Computed values

gaseous PdCp(NH2) (name: amido(cyclopentadienyl)palladium) was studied in G0W0@ωB97X-D3(BJ)//ωB97X-D3(BJ) (remark: not checked against measurements), where its vertical ionization energy from occupied level 13 (counted from the HOMO, degenerate levels as one) equals 15.3 eV, its vertical ionization energy from occupied level 14 (counted from the HOMO, degenerate levels as one) equals 17.6 eV, its vertical ionization energy from occupied level 15 (counted from the HOMO, degenerate levels as one) equals 18.1 eV, its vertical ionization energy from occupied level 16 (counted from the HOMO, degenerate levels as one) equals 22.4 eV, its vertical ionization energy from occupied level 17 (counted from the HOMO, degenerate levels as one) equals 22.9 eV and its vertical ionization energy from occupied level 18 (counted from the HOMO, degenerate levels as one) equals 25.1 eV.

Within BEEF-vdW on rev-vdW-DF2 geometries, an ordered monolayer of the phosphonic acid C6H2F5O3P (R-PO(OH)2 → RPO3H* + H*, R = pentafluorophenyl, H* on a surface anion) on adsorbate-free rutile-type SnO₂(110) (1.86 molecules per nm², 2 per cell) (remark: not checked against measurements; sensitive to the slab's thickness; protons moved, so the layer isn't quite the equation's product) is found to have a monolayer formation energy per molecule from the uncoated substrate and the vapor (negative values favorable) of -3.46 eV.

Within r²SCAN on r²SCAN+rVV10 geometries, an I atom (bonded to Zr of the surface; accepting 2 H bonds from O) of reacted HI (split into I (on Zr) and H (on O)) on ZrO₂(1̄11) (monoclinic, hydroxylated, bridging OH at 4.5 nm⁻²) (coverage 0.75 per nm²) (remark: other products may be lower) is found to have a ground-state Bader charge of I of -0.69 e, a Bader charge on core-ionised I, counting the hole's positive charge of 0.06 e and a gain in QTAIM electron population of the adsorbate due to the core hole (exaggerates the charge transfer) of 0.25.

Within DFT-r2SCAN, La in solid solution in Al2 Au1 (space group No. 225) (rich limits set by the pure elements or spontaneous vacancies, ignoring other compounds) (remark: this method missed its lab check; this route is in doubt) is found to have a Q (V_Al mechanism, equilibrium, Au-rich, from the most stable site) of 0.77 eV and a Q (V_Al mechanism, equilibrium, Al-rich, from the most stable site) of 1.49 eV.